Computed values

crystal & space group & theory & absorption cross section per unit volume of a small sphere in water from 400 to 700 nm [μm²/μm³] & absorption cross section per unit volume of a small sphere in water from 700 to 1350 nm [μm²/μm³] \\
\hline
Mg5IrAg4 & P4/mmm & DFT-r2SCAN & 17 & 3.3 \\
Y4TiRh5 & P4/mmm & DFT-r2SCAN & 18 & 6.4 \\
tetragonal Ag$_{3}$Al$_{4}$ & I4mm & DFT-r2SCAN & 6.9 & 2.2 \\
rhombohedral Y$_{8}$P$_{3}$Te$_{4}$Se & R$\bar{3}$m & r2SCAN+rVV10 & 14 & 14 \\
hexagonal Zr$_{6}$SnBi$_{2}$ & P$\bar{6}$2m & DFT-r2SCAN & 16 & 3.6 \\
monoclinic Ag$_{2}$Au$_{5}$Zn$_{5}$ & C2/m & DFT-r2SCAN & 18 & 1.6 \\
orthorhombic BaZn$_{4}$Ga$_{2}$ & Cmmm & DFT-r2SCAN & 11 & 5.0 \\
tetragonal Ca$_{2}$Pd$_{4}$Ga$_{3}$Si & P$\bar{4}$m2 & DFT-r2SCAN & 30 & 4.0 \\
orthorhombic ScGaAl$_{6}$ & Cmmm & DFT-r2SCAN & 6.2 & 2.4 \\
tetragonal BaRhZn$_{2}$Ge & P4/mmm & DFT-r2SCAN & 12 & 5.7 \\
monoclinic La$_{2}$Ru$_{2}$GaSn & Cm & DFT-r2SCAN & 14 & 5.8 \\
tetragonal ordered ZrPtCuIn$_{0.5}$Al$_{0.5}$ & P$\bar{4}$m2 & DFT-r2SCAN & 13 & 3.5 \\
tetragonal Rb$_{2}$PtNpO$_{6}$ & I4/mmm & DFT-r2SCAN & 18 & 7.6 \\
rhombohedral YPtAl$_{4}$Ge$_{2}$ & R$\bar{3}$m & DFT-r2SCAN & 12 & 5.1 \\
tetragonal RhAl$_{2}$ & I4/mmm & DFT-r2SCAN & 8.4 & 6.2 \\
orthorhombic Y$_{2}$Cu$_{5}$Al$_{5}$ & Pmmm & DFT-r2SCAN & 13 & 6.8 \\